Compound, System, Functional, Remark, net Ru GPC at 300 °C [atoms/nm²]
Ru thermal ALD on the Ru(10-11) surface with Ru(acac)3 as the precursor and HCOOH as the co-reactant, "doses: 10 Pa for 2 s then 100 Pa for 10 s, with 5 s purges, acac: acetylacetonate", a mean-field microkinetic model on optB88-vdW//rev-vdW-DF2 (worse than guessing on published processes), "this model missed its lab check; the precursor already loosens a ligand as it lands; the model has no sink for the precursor's carbon, so any that stays limits growth; self-limited growth, with solid C favoured", 0.99